Crystal	Symmetry	System	Method	Result	measured
tetragonal ordered Ge₀.₅Si₀.₅O₂	#82	temperature: 300	Boltzmann equation in r²SCAN	orientation-averaged phonon thermal conductivity at 300 K from r²SCAN Boltzmann transport calculations 11.90 W m-1 K-1; smallest principal value of the lattice thermal conductivity tensor at 300 K calculated with the r²SCAN functional 8.90 W m-1 K-1; κ_L anisotropy (max/min) at 300 K from the r²SCAN phonon BTE 1.50; mean relative phonon linewidth at 300 K (BTE, r2SCAN) 1.70 %; off-diagonal share of the lattice thermal conductivity at 300 K from r2SCAN Boltzmann transport 1.76 %	-
orthorhombic NbMgLi₂O₂F₃	#44	temperature: 300	Boltzmann equation in r²SCAN	orientation-averaged phonon thermal conductivity at 300 K from r²SCAN Boltzmann transport calculations 4.79 W m-1 K-1; smallest principal value of the lattice thermal conductivity tensor at 300 K calculated with the r²SCAN functional 1.63 W m-1 K-1; maximum-to-minimum directional phonon thermal conductivity ratio at 300 K from the r²SCAN functional 4.8; mean phonon Γ/ω (r2SCAN, 300 K) 3.0 %; off-diagonal share of the lattice thermal conductivity at 300 K from r2SCAN Boltzmann transport 13.71 %	-
tetragonal In₄Ag₃LiTe₈	#81	temperature: 300	Boltzmann equation in r²SCAN	orientation-averaged phonon thermal conductivity at 300 K from r²SCAN Boltzmann transport calculations 1.72 W m-1 K-1; lowest principal lattice thermal conductivity at 300 K from the phonon Boltzmann equation with r2SCAN force constants 1.60 W m-1 K-1; κ_L anisotropy (max/min) at 300 K from the r²SCAN phonon BTE 1.11; mean phonon Γ/ω (r2SCAN, 300 K) 3.6 %	-
rhombohedral ScSiTe₃	#148	temperature: 300	Boltzmann equation in r²SCAN+rVV10	orientation-averaged phonon thermal conductivity at 300 K from r²SCAN Boltzmann transport calculations 4.88 W m-1 K-1; lowest principal lattice thermal conductivity at 300 K from the phonon Boltzmann equation with r2SCAN force constants 1.18 W m-1 K-1; κ_L anisotropy (max/min) at 300 K from the r²SCAN phonon BTE 5.71; mean relative phonon linewidth at 300 K (BTE, r2SCAN) 1.05 %; off-diagonal share of the lattice thermal conductivity at 300 K from r2SCAN Boltzmann transport 1.70 %	-
NaTl2AgMo9Se11	Cc	temperature: 300	Boltzmann equation in r²SCAN	orientation-averaged phonon thermal conductivity at 300 K from r²SCAN Boltzmann transport calculations 0.29 W m-1 K-1; lowest principal lattice thermal conductivity at 300 K from the phonon Boltzmann equation with r2SCAN force constants 0.27 W m-1 K-1; κ_L anisotropy (max/min) at 300 K from the r²SCAN phonon BTE 1.22; mean phonon Γ/ω (r2SCAN, 300 K) 4.0 %; r2SCAN coherence fraction κ_C/(κ_P + κ_C) at 300 K 65 %	-
tetragonal Be₂SiO₄	#122	temperature: 300	Boltzmann equation in r²SCAN	orientation-averaged phonon thermal conductivity at 300 K from r²SCAN Boltzmann transport calculations 85.21 W m-1 K-1; lowest principal lattice thermal conductivity at 300 K from the phonon Boltzmann equation with r2SCAN force constants 84.36 W m-1 K-1; κ_L anisotropy (max/min) at 300 K from the r²SCAN phonon BTE 1.02; mean relative phonon linewidth at 300 K (BTE, r2SCAN) 0.30 %; off-diagonal share of the lattice thermal conductivity at 300 K from r2SCAN Boltzmann transport 1.00 %	-
monoclinic Ga₄Ge₃O₁₂	#12	temperature: 300	Boltzmann equation in r²SCAN	orientation-averaged phonon thermal conductivity at 300 K from r²SCAN Boltzmann transport calculations 15.79 W m-1 K-1; smallest principal value of the lattice thermal conductivity tensor at 300 K calculated with the r²SCAN functional 9.60 W m-1 K-1; κ_L anisotropy (max/min) at 300 K from the r²SCAN phonon BTE 2.61; mean relative phonon linewidth at 300 K (BTE, r2SCAN) 1.20 %; off-diagonal share of the lattice thermal conductivity at 300 K from r2SCAN Boltzmann transport 3.22 %	-
AlBN2	I-42d	temperature: 300, grain: 20	Boltzmann equation in r²SCAN	orientation-averaged phonon thermal conductivity at 300 K from r²SCAN Boltzmann transport calculations 113.22 W m-1 K-1; lowest principal lattice thermal conductivity at 300 K from the phonon Boltzmann equation with r2SCAN force constants 99.39 W m-1 K-1; κ_L anisotropy (max/min) at 300 K from the r²SCAN phonon BTE 1.21; mean relative phonon linewidth at 300 K (BTE, r2SCAN) 0.22 %; off-diagonal share of the lattice thermal conductivity at 300 K from r2SCAN Boltzmann transport 0.49 %; isotropically averaged lattice contribution to the thermal conductivity for a crystallite size of 20 nm at 300 K (DFT, r2SCAN) 20.1 W m-1 K-1	-
trigonal MgH₂	#164	temperature: 300	Boltzmann equation in r²SCAN+rVV10	orientation-averaged phonon thermal conductivity at 300 K from r²SCAN Boltzmann transport calculations 25.80 W m-1 K-1; lowest principal lattice thermal conductivity at 300 K from the phonon Boltzmann equation with r2SCAN force constants 3.84 W m-1 K-1; r2SCAN+rVV10 anisotropy ratio (max/min) of the lattice thermal conductivity at 300 K 9.6; mean relative phonon linewidth at 300 K (dispersion-corrected r2SCAN) 1.5 %; off-diagonal share of the lattice thermal conductivity at 300 K from r2SCAN Boltzmann transport 0.00 %	-
calcite-type AlBO3	R-3c	temperature: 300, grain: 20	Boltzmann equation in r²SCAN	orientation-averaged phonon thermal conductivity at 300 K from r²SCAN Boltzmann transport calculations 44.34 W m-1 K-1; lowest principal lattice thermal conductivity at 300 K from the phonon Boltzmann equation with r2SCAN force constants 42.56 W m-1 K-1; κ_L anisotropy (max/min) at 300 K from the r²SCAN phonon BTE 1.06; mean relative phonon linewidth at 300 K (BTE, r2SCAN) 0.55 %; off-diagonal share of the lattice thermal conductivity at 300 K from r2SCAN Boltzmann transport 1.03 %; isotropically averaged lattice contribution to the thermal conductivity for a crystallite size of 20 nm at 300 K (DFT, r2SCAN) 16.0 W m-1 K-1	-
LaBiTh2O4	P4/nmm	temperature: 300	Boltzmann equation in r²SCAN	orientation-averaged phonon thermal conductivity at 300 K from r²SCAN Boltzmann transport calculations 6.10 W m-1 K-1; smallest principal value of the lattice thermal conductivity tensor at 300 K calculated with the r²SCAN functional 2.43 W m-1 K-1; maximum-to-minimum directional phonon thermal conductivity ratio at 300 K from the r²SCAN functional 3.3; mean phonon Γ/ω (r2SCAN, 300 K) 2.0 %; off-diagonal share of the lattice thermal conductivity at 300 K from r2SCAN Boltzmann transport 3.61 %	-
tetragonal BeCu₂SiS₄	#82	temperature: 300	Boltzmann equation in r²SCAN	orientation-averaged phonon thermal conductivity at 300 K from r²SCAN Boltzmann transport calculations 7.98 W m-1 K-1; smallest principal value of the lattice thermal conductivity tensor at 300 K calculated with the r²SCAN functional 7.70 W m-1 K-1; κ_L anisotropy (max/min) at 300 K from the r²SCAN phonon BTE 1.10; mean relative phonon linewidth at 300 K (BTE, r2SCAN) 1.97 %; off-diagonal share of the lattice thermal conductivity at 300 K from r2SCAN Boltzmann transport 1.66 %	-
Cu2GeO3	C2/c	temperature: 300	Boltzmann equation in r²SCAN	orientation-averaged phonon thermal conductivity at 300 K from r²SCAN Boltzmann transport calculations 8.55 W m-1 K-1; smallest principal value of the lattice thermal conductivity tensor at 300 K calculated with the r²SCAN functional 4.80 W m-1 K-1; maximum-to-minimum directional phonon thermal conductivity ratio at 300 K from the r²SCAN functional 2.4; mean phonon Γ/ω (r2SCAN, 300 K) 1.7 %; off-diagonal share of the lattice thermal conductivity at 300 K from r2SCAN Boltzmann transport 4.41 %	-
zinc blende CdSe	-	temperature: 300	Boltzmann equation in r²SCAN+rVV10	orientation-averaged phonon thermal conductivity at 300 K from r²SCAN Boltzmann transport calculations 7.12 W m-1 K-1; lowest principal lattice thermal conductivity at 300 K from the phonon Boltzmann equation with r2SCAN force constants 7.12 W m-1 K-1; κ_L anisotropy (max/min) at 300 K from the r²SCAN phonon BTE 1.00; mean relative phonon linewidth at 300 K (dispersion-corrected r2SCAN) 2.6 %; off-diagonal share of the lattice thermal conductivity at 300 K from r2SCAN Boltzmann transport 1.74 %	CdSe (wurtzite, P63mc): thermal conductivity 6.2 W/(m K) (single crystal)
monoclinic AlInNa₂Ge₄	#9	temperature: 300	Boltzmann equation in r²SCAN+rVV10	orientation-averaged phonon thermal conductivity at 300 K from r²SCAN Boltzmann transport calculations 0.98 W m-1 K-1; lowest principal lattice thermal conductivity at 300 K from the phonon Boltzmann equation with r2SCAN force constants 0.92 W m-1 K-1; κ_L anisotropy (max/min) at 300 K from the r²SCAN phonon BTE 1.17; mean relative phonon linewidth at 300 K (BTE, r2SCAN) 3.44 %; off-diagonal share of the lattice thermal conductivity at 300 K from r2SCAN Boltzmann transport 21.03 %	-
trigonal Al₆TeO₁₂	#163	temperature: 300	Boltzmann equation in r²SCAN	orientation-averaged phonon thermal conductivity at 300 K from r²SCAN Boltzmann transport calculations 19.17 W m-1 K-1; smallest principal value of the lattice thermal conductivity tensor at 300 K calculated with the r²SCAN functional 19.1 W m-1 K-1; κ_L anisotropy (max/min) at 300 K from the r²SCAN phonon BTE 1.02; mean relative phonon linewidth at 300 K (BTE, r2SCAN) 0.70 %; off-diagonal share of the lattice thermal conductivity at 300 K from r2SCAN Boltzmann transport 4.50 %	-
rhombohedral CoScB₂O₆	#148	temperature: 300	Boltzmann equation in r²SCAN	orientation-averaged phonon thermal conductivity at 300 K from r²SCAN Boltzmann transport calculations 25.87 W m-1 K-1; lowest principal lattice thermal conductivity at 300 K from the phonon Boltzmann equation with r2SCAN force constants 20.47 W m-1 K-1; κ_L anisotropy (max/min) at 300 K from the r²SCAN phonon BTE 1.40; mean relative phonon linewidth at 300 K (BTE, r2SCAN) 0.81 %; off-diagonal share of the lattice thermal conductivity at 300 K from r2SCAN Boltzmann transport 1.11 %	-
orthorhombic AgDyBaTe₃	#63	temperature: 300	Boltzmann equation in r²SCAN+rVV10	orientation-averaged phonon thermal conductivity at 300 K from r²SCAN Boltzmann transport calculations 1.37 W m-1 K-1; lowest principal lattice thermal conductivity at 300 K from the phonon Boltzmann equation with r2SCAN force constants 0.94 W m-1 K-1; κ_L anisotropy (max/min) at 300 K from the r²SCAN phonon BTE 2.05; mean relative phonon linewidth at 300 K (dispersion-corrected r2SCAN) 2.2 %; coherence fraction κ_C/(κ_P + κ_C) at 300 K in vdW-corrected r2SCAN 8.00 %	-
marcasite-type RuTe₂	-	temperature: 300	Boltzmann equation in r²SCAN	orientation-averaged phonon thermal conductivity at 300 K from r²SCAN Boltzmann transport calculations 23.37 W m-1 K-1; lowest principal lattice thermal conductivity at 300 K from the phonon Boltzmann equation with r2SCAN force constants 21.11 W m-1 K-1; κ_L anisotropy (max/min) at 300 K from the r²SCAN phonon BTE 1.25; mean relative phonon linewidth at 300 K (BTE, r2SCAN) 0.20 %; off-diagonal share of the lattice thermal conductivity at 300 K from r2SCAN Boltzmann transport 0.17 %	-
benitoite-type BaSi₄O₉	-	temperature: 300	Boltzmann equation in r²SCAN	orientation-averaged phonon thermal conductivity at 300 K from r²SCAN Boltzmann transport calculations 5.06 W m-1 K-1; smallest principal value of the lattice thermal conductivity tensor at 300 K calculated with the r²SCAN functional 3.35 W m-1 K-1; maximum-to-minimum directional phonon thermal conductivity ratio at 300 K from the r²SCAN functional 2.5; mean phonon Γ/ω (r2SCAN, 300 K) 1.3 %; off-diagonal share of the lattice thermal conductivity at 300 K from r2SCAN Boltzmann transport 11.45 %	-
RaCd2Sb2	Pnma	temperature: 300	Boltzmann equation in r²SCAN+rVV10	orientation-averaged phonon thermal conductivity at 300 K from r²SCAN Boltzmann transport calculations 0.82 W m-1 K-1; lowest principal lattice thermal conductivity at 300 K from the phonon Boltzmann equation with r2SCAN force constants 0.59 W m-1 K-1; κ_L anisotropy (max/min) at 300 K from the r²SCAN phonon BTE 1.98; mean relative phonon linewidth at 300 K (BTE, r2SCAN) 3.23 %; off-diagonal share of the lattice thermal conductivity at 300 K from r2SCAN Boltzmann transport 14.46 %	-
tetragonal Pb₄SrSe₅	#87	temperature: 300	Boltzmann equation in r²SCAN+rVV10	orientation-averaged phonon thermal conductivity at 300 K from r²SCAN Boltzmann transport calculations 1.27 W m-1 K-1; lowest principal lattice thermal conductivity at 300 K from the phonon Boltzmann equation with r2SCAN force constants 1.18 W m-1 K-1; κ_L anisotropy (max/min) at 300 K from the r²SCAN phonon BTE 1.21; mean relative phonon linewidth at 300 K (BTE, r2SCAN) 7.28 %; off-diagonal share of the lattice thermal conductivity at 300 K from r2SCAN Boltzmann transport 21.60 %	-
monoclinic AuCa₂P	#11	temperature: 300	Boltzmann equation in r²SCAN	orientation-averaged phonon thermal conductivity at 300 K from r²SCAN Boltzmann transport calculations 2.45 W m-1 K-1; lowest principal lattice thermal conductivity at 300 K from the phonon Boltzmann equation with r2SCAN force constants 2.30 W m-1 K-1; κ_L anisotropy (max/min) at 300 K from the r²SCAN phonon BTE 1.14; mean relative phonon linewidth at 300 K (BTE, r2SCAN) 2.10 %; off-diagonal share of the lattice thermal conductivity at 300 K from r2SCAN Boltzmann transport 7.00 %	-
orthorhombic ZnCd₂LaP₃	#63	temperature: 300	Boltzmann equation in r²SCAN+rVV10	orientation-averaged phonon thermal conductivity at 300 K from r²SCAN Boltzmann transport calculations 5.23 W m-1 K-1; lowest directional κ_L at 300 K (r2SCAN+vdW) 1.55 W m-1 K-1; r2SCAN+rVV10 anisotropy ratio (max/min) of the lattice thermal conductivity at 300 K 4.7; mean relative phonon linewidth at 300 K (dispersion-corrected r2SCAN) 2.3 %; off-diagonal share of the lattice thermal conductivity at 300 K from r2SCAN Boltzmann transport 2.37 %	-
tetragonal Cu₄AgYO₈	#82	temperature: 300	Boltzmann equation in r²SCAN	orientation-averaged phonon thermal conductivity at 300 K from r²SCAN Boltzmann transport calculations 6.92 W m-1 K-1; lowest principal lattice thermal conductivity at 300 K from the phonon Boltzmann equation with r2SCAN force constants 5.97 W m-1 K-1; κ_L anisotropy (max/min) at 300 K from the r²SCAN phonon BTE 1.47; mean relative phonon linewidth at 300 K (BTE, r2SCAN) 1.45 %; off-diagonal share of the lattice thermal conductivity at 300 K from r2SCAN Boltzmann transport 4.54 %	-
stannite ZnAg₂SiSe₄	#121	temperature: 300	Boltzmann equation in r²SCAN	orientation-averaged phonon thermal conductivity at 300 K from r²SCAN Boltzmann transport calculations 0.83 W m-1 K-1; lowest principal lattice thermal conductivity at 300 K from the phonon Boltzmann equation with r2SCAN force constants 0.61 W m-1 K-1; κ_L anisotropy (max/min) at 300 K from the r²SCAN phonon BTE 1.53; mean relative phonon linewidth at 300 K (BTE, r2SCAN) 6.25 %; off-diagonal share of the lattice thermal conductivity at 300 K from r2SCAN Boltzmann transport 19.92 %	-
rhombohedral WAl₆O₁₂	#148	temperature: 300	Boltzmann equation in r²SCAN	orientation-averaged phonon thermal conductivity at 300 K from r²SCAN Boltzmann transport calculations 14.65 W m-1 K-1; smallest principal value of the lattice thermal conductivity tensor at 300 K calculated with the r²SCAN functional 14.4 W m-1 K-1; κ_L anisotropy (max/min) at 300 K from the r²SCAN phonon BTE 1.03; mean relative phonon linewidth at 300 K (BTE, r2SCAN) 0.83 %; off-diagonal share of the lattice thermal conductivity at 300 K from r2SCAN Boltzmann transport 4.44 %	-
trigonal Ga₃LiN₃H	#156	temperature: 300	Boltzmann equation in r²SCAN	orientation-averaged phonon thermal conductivity at 300 K from r²SCAN Boltzmann transport calculations 19.68 W m-1 K-1; smallest principal value of the lattice thermal conductivity tensor at 300 K calculated with the r²SCAN functional 4.29 W m-1 K-1; maximum-to-minimum directional phonon thermal conductivity ratio at 300 K from the r²SCAN functional 6.4; mean phonon Γ/ω (r2SCAN, 300 K) 1.3 %; off-diagonal share of the lattice thermal conductivity at 300 K from r2SCAN Boltzmann transport 0.74 %	-
tetragonal ordered ZnSe₀.₂S₀.₈	#82	temperature: 300	Boltzmann equation in r²SCAN	orientation-averaged phonon thermal conductivity at 300 K from r²SCAN Boltzmann transport calculations 23.31 W m-1 K-1; smallest principal value of the lattice thermal conductivity tensor at 300 K calculated with the r²SCAN functional 22.2 W m-1 K-1; κ_L anisotropy (max/min) at 300 K from the r²SCAN phonon BTE 1.07; mean relative phonon linewidth at 300 K (BTE, r2SCAN) 1.60 %; off-diagonal share of the lattice thermal conductivity at 300 K from r2SCAN Boltzmann transport 1.00 %	-
tetragonal ordered Hg₀.₇₅Zn₀.₂₅S	#121	temperature: 300	Boltzmann equation in r²SCAN	orientation-averaged phonon thermal conductivity at 300 K from r²SCAN Boltzmann transport calculations 0.59 W m-1 K-1; lowest principal lattice thermal conductivity at 300 K from the phonon Boltzmann equation with r2SCAN force constants 0.55 W m-1 K-1; κ_L anisotropy (max/min) at 300 K from the r²SCAN phonon BTE 1.13; mean relative phonon linewidth at 300 K (BTE, r2SCAN) 6.34 %; off-diagonal share of the lattice thermal conductivity at 300 K from r2SCAN Boltzmann transport 24.56 %	-
tetragonal Al₂Ga₃YLa₂O₁₂	#142	temperature: 300	Boltzmann equation in r²SCAN	orientation-averaged phonon thermal conductivity at 300 K from r²SCAN Boltzmann transport calculations 6.87 W m-1 K-1; smallest principal value of the lattice thermal conductivity tensor at 300 K calculated with the r²SCAN functional 6.60 W m-1 K-1; κ_L anisotropy (max/min) at 300 K from the r²SCAN phonon BTE 1.14; mean relative phonon linewidth at 300 K (BTE, r2SCAN) 1.63 %; off-diagonal share of the lattice thermal conductivity at 300 K from r2SCAN Boltzmann transport 10.78 %	-
chalcopyrite GaAgTe₂	-	temperature: 300	Boltzmann equation in r²SCAN+rVV10	orientation-averaged phonon thermal conductivity at 300 K from r²SCAN Boltzmann transport calculations 1.54 W m-1 K-1; lowest principal lattice thermal conductivity at 300 K from the phonon Boltzmann equation with r2SCAN force constants 1.51 W m-1 K-1; κ_L anisotropy (max/min) at 300 K from the r²SCAN phonon BTE 1.03; mean relative phonon linewidth at 300 K (BTE, r2SCAN) 3.32 %; off-diagonal share of the lattice thermal conductivity at 300 K from r2SCAN Boltzmann transport 5.86 %	thermal conductivity 1 W/(m K) (chalcopyrite, 300 K)